Simulation summary

orthorhombic H9Li2Ni6Rh (space group Immm, No. 71) / r2SCAN (remark: the magnetic order is undecided) / magnetic moment per atom: 0.0 μB/atom
cubic Co4CuInSe8 (space group F-43m, No. 216) / r2SCAN / magnetic moment per atom: 0.0 μB/atom
rhombohedral CaIr3YZn (space group R3m, No. 160) / r2SCAN / magnetic moment per atom: 0.0 μB/atom
hexagonal BaF6Pb2 (space group P-62m, No. 189) / r2SCAN+rVV10 / magnetic moment per atom: 0.0 μB/atom
orthorhombic MoO4Ta (space group Cmmm, No. 65), (100) surface / r2SCAN+U / surface energy γ: 0.9 J/m2
AgInSi2AsP3 (space group P1) / HSE06 / calculated E_g^dir: 1.59 eV / calculated band-gap energy (incl. SOC): 1.58 eV
hexagonal AlC3Si3 (space group P63/mcm, No. 193) / r2SCAN / magnetic moment per atom: 0.0 μB/atom
alpha-NbO2 (space group I41/a) / r2SCAN / proportion of the positive part of the thermal expansion coefficient α at room temperature cancelled by phonons with Grüneisen parameter γ < 0, from the r2SCAN functional: 30 % / orientationally averaged coefficient of linear thermal expansion α_L at room temperature from fully quasiharmonic r²SCAN calculations: 2.3 ppm/°C
monoclinic La2O7Ti2 / r2SCAN / electronic part of the relative permittivity (ε_el): 5.17 / minimum optical phonon frequency at q = 0: 37 cm⁻¹ / ω_max(Γ) with LO–TO splitting: 823 cm⁻¹ / mean infrared-active phonon frequency: 81 cm⁻¹
GaAl2As3 (space group Cmc21) / HSE06 / magnetic moment per atom: 0.0 μB/atom
Tl2InAlTe4 (space group P4/nbm), temperature: 600, bands: hse06, carriers: electrons, doping: 19 / AMSET without the carriers' screening of phonons (r2SCAN's bands fitted to HSE06's, with spin-orbit coupling) / AMSET-calculated electron mobility μ_e at 600 K: 13 cm2/V·s / AMSET-calculated n-type mobility at 600 K along the axis with the second-highest mobility: 11 cm2/V·s / fraction of electron scattering due to polar phonons in the pure crystal at 600 K: 96 % / electron POP scattering rate at 600 K (undoped crystal): 252.7 per ps / AMSET carrier mobility at an n-type doping level of 10¹⁹ cm⁻³ and T = 600 K: 13 cm2/V·s / electrical conductivity at an electron concentration of 10¹⁹ cm⁻³ and 600 K (AMSET): 20 S/cm
orthorhombic O4SnZr (space group Cmmm, No. 65), temperature: 300 / Boltzmann equation in PET-MAD, on a structure that the potential relaxed and DFT didn't / average κ_L at room temperature (MLIP, BTE): 29.36 W/m-K / maximum directional lattice thermal conductivity κ_lat at room temperature (BTE with MLIP force constants): 39.81 W/m-K / LTC in the most thermally resistive direction at room temperature from the phonon Boltzmann equation with MLIP force constants: 23.19 W/m-K / max/min LTC anisotropy at room temperature (MLIP-BTE): 1.72 / directionally averaged lattice thermal conductivity κ_L of the isotopically pure crystal at room temperature from the phonon BTE with an ML potential: 30.26 W/m-K / average phonon linewidth-to-frequency ratio at room temperature from the Boltzmann transport equation with a machine-learned interatomic potential: 1.25 %
Zn4Be3Si3O13 (space group P-43n), temperature: 300 / Boltzmann equation in r2SCAN / lattice thermal conductivity (κ_xx + κ_yy + κ_zz)/3 at room temperature (r2SCAN, BTE): 18.77 W/m-K / lowest directional κ_L at room temperature (r2SCAN, phonon BTE): 18.77 W/m-K / κ_L anisotropy (max/min) at room temperature from the r²SCAN phonon BTE: 1.00 / average phonon linewidth-to-frequency ratio at room temperature from the Boltzmann transport equation with r2SCAN: 1.10 % / fractional contribution of intermode tunnelling to κ_ph at room temperature from the phonon Boltzmann equation in r2SCAN: 3.00 %
cubic Al4Be16Rh3Ru (space group P-43m, No. 215) / r2SCAN / ρ(300 K): 16 μΩ-cm
orthorhombic ordered Sr0.5Ca0.5SnO3 (space group Pmmn, No. 59), (011) surface / r2SCAN / surface energy γ: 1.2 J/m2
tetragonal BiPSn4Te4 (space group I4, No. 79), temperature: 300 / PET-OMat, anharmonic (SCPH), on a structure that the potential relaxed and DFT didn't / static frequency of the softest supercell mode at room temperature from SCPH with an MLIP: 20 cm⁻¹ / lowest cell-doubling ω_static (SCPH, 300 K, MLIP): 25 cm⁻¹ / degree of anharmonicity at room temperature with zero-point vibrations included (SCPH, ML potential): 0.35 / vibrational free energy at room temperature from SCPH with a machine-learned potential: -77.9 meV/atom / onset temperature of phonon stability (SCPH, ML potential): 0.0 K / anharmonicity score at room temperature for classical nuclei from SCPH with an ML potential: 0.34
orthorhombic Co2NbSc2 (space group Immm, No. 71) / r2SCAN / volume per atom: 17 Å^3/atom
tetragonal FeNbO4 (space group P-421m, No. 113), (110) surface / r2SCAN+U / ionization energy: 7.6 eV
orthorhombic BiO2Tl (space group Pbcm, No. 57) / r2SCAN / enthalpy of formation: -1.1 eV atom⁻¹
orthorhombic BaO3Zn2 (space group Immm, No. 71) / r2SCAN / magnetic moment per atom: 0.0 μB/atom
tetragonal BCu2InSe4 (space group I-4, No. 82) / r2SCAN / lattice contribution to the thermal conductivity along a at room temperature (Boltzmann transport, r2SCAN functional): 3.34 W/m-K / b-axis κ_l at room temperature obtained by solving the BTE with the r²SCAN functional: 3.34 W/m-K / r2SCAN BTE lattice thermal conductivity along c at room temperature: 3.23 W/m-K / cutoff MFP giving half of the total lattice thermal conductivity at room temperature by the BTE with the r2SCAN meta-GGA: 70.4 nm / r2SCAN-BTE orientationally averaged lattice thermal conductivity at room temperature in the isotopically pure limit: 3.37 W/m-K / 4-phonon to total scattering rate ratio for heat-carrying modes (phonon BTE, r2SCAN, 300 K): 11.2 %
LiAgGa2Te4 (space group I-42m) / r2SCAN+rVV10 / volume per atom: 30 Å^3/atom
rhombohedral Mo6W (space group R-3m, No. 166) / r2SCAN+D4 / magnetic moment per atom: 0.0 μB/atom
cubic Ir2Si (space group Fm-3m, No. 225) / r2SCAN / density: 15.52 g/cm3 / E_hull (compound itself excluded from the hull): 31 meV/atom / cohesive energy: 6.84 eV atom⁻¹ / Fermi-level density of states: 0.78 per eV per atom [expt.: Ir2Si (Pnma): density = 17.066 g/cm³ (X-ray)]
zircon (O4SiZr) / r2SCAN (remark: with a line 80% as strong at 349 cm⁻¹) / position of the strongest Raman peak above 50 cm⁻¹: 1024 cm⁻¹
Ta2ReB2 (space group P4/mbm) / r2SCAN, with independent particles / k (film, λ = 193 nm): 2.31 / n_film(193 nm): 1.99 / absorber thickness for OD = 3 at λ = 193 nm: 46 nm
TlLa2Mo2O8(AsO4) (space group C2/c) / r2SCAN / bulk elastic modulus: 79 GPa
monoclinic CoFeSi2 (space group P21, No. 4), (011) surface / r2SCAN / surface energy γ: 2.2 J/m2
orthorhombic NbTi (space group Cmmm, No. 65), (011) surface / r2SCAN / surface energy γ: 2.1 J/m2
orthorhombic Lu2PoS2 (space group Immm, No. 71) / HSE06 / calculated bandgap: 2.0 eV
AgScSe2 (space group P3m1) / r2SCAN / density: 5.41 g/cm3 / E_hull (compound itself excluded from the hull): 21 meV/atom / cohesive energy: 4.25 eV atom⁻¹ [expt.: AgScSe2 (orthorhombic, AgErSe2 type, P212121): density = 5.33 g/cm³ (X-ray density)]
tetragonal Mo2Si (space group I4/mcm, No. 140) / r2SCAN / bulk elastic modulus: 260 GPa